an optimally tuned hybrid with spin-orbit coupling gives GeSiS4 (space group I-4) a computed E_gap of 4.06 eV. r²SCAN gives 6H-SrIrO3(010) (space group C2/c) a surface energy σ of 1.05 J/m². r2SCAN+rVV10 predicts that Hf4CuSi3 (space group Pmm2) has a modulus of elasticity in shear of 96 GPa and a Young's modulus of elasticity of 240 GPa. r²SCAN gives Ca2MnGaO5(411) (space group Ima2) a surface energy σ of 1.34 J/m². r2SCAN+D4 predicts that Y2N (space group R-3m) has a sliding barrier ΔE_slide of 5.21 meV Å⁻² and an interlayer slip barrier (harder-to-shear interface if there are two) of 5.21 meV Å⁻². r²SCAN gives strontium zirconium selenide (SrZrSe3) (space group Pnma) an electronic dielectric permittivity εel (r2SCAN meta-GGA) of 8.13. a search for surface states (r2SCAN) predicts that Ba2AuScO4 (space group P4/mmm) (face: (1 1 0)) has a computed total in-gap energy width of surface states of 0.18 eV, a computed energy by which filled surface states extend into the bandgap of 0.18 eV and a computed extension of empty surface states into the gap from the conduction band edge of 0.00 eV. r²SCAN predicts that La3O3Se (space group R-3) has a ρ of 5.88 g cm⁻³, a decomposition energy (negative if stable) of 24 meV atom⁻¹ and an energy of cohesion of 6.54 eV/atom. r²SCAN gives Ca2Rh4PtB4(011) (space group Fmmm) a work function φ of 3.59 eV. r²SCAN gives TiVN (space group P4/nmm) an elongation of the Wulff polyhedron of 1, a Wulff shape flatness of 1.19, a percentage area of the main crystallographic form in the equilibrium habit of 46 %, an average surface energy of the equilibrium crystal shape of 2.167 J/m², a formation energy of a 5-nanometer particle of -1.137 eV/atom and a sphericity Ψ of the equilibrium particle shape of 0.84. r²SCAN gives VRu4Si3 (space group P4/mmm) a largest local moment of 1.11 Bohr magnetons, a μ0M of 0.00 T, an absolute spin polarisation at the Fermi level of 0.00 % and an energy by which FM order is favored over the best competing order of -10 meV per magnetic atom. GGA-PBEsol gives VNi2Ir(212) (space group P4/mmm) (no spin) a surface energy σ of 2.83 J/m². r2SCAN+rVV10 gives ordered Hg0.125Cd0.875Te (space group F-43m) a volume per atom of 34.7 Å3/atom. r2SCAN+rVV10 predicts that CaPbTe2(100) (space group I41/amd) has an ionization potential (IP) of 4.79 eV. HSE predicts that NdHfSbO6 (space group P312) (remark: 4f levels left out) has a computed min. direct gap of 5.37 eV and a computed fundamental gap including spin–orbit effects of 5.17 eV. r2SCAN+rVV10 gives double perovskite Ba2TmNbO6 a volume per atom of 14.7 Å3/atom.